[r2SCAN+rVV10] SiMe3F adsorbed on hydroxylated monoclinic HfO2(-111), with 2.3 terminal OH and 2.3 bridging OH per nm², molecular adsorbate, areal density 0.76 nm⁻² (remark: at best metastable, as a reacted form is lower in r2SCAN+rVV10): shortest bond from adsorbate F to surface Hf = 2.27 Å, largest change in Si-F bond length on adsorption = 0.059 Å, largest change in Si-C bond length on adsorption = -0.012 Å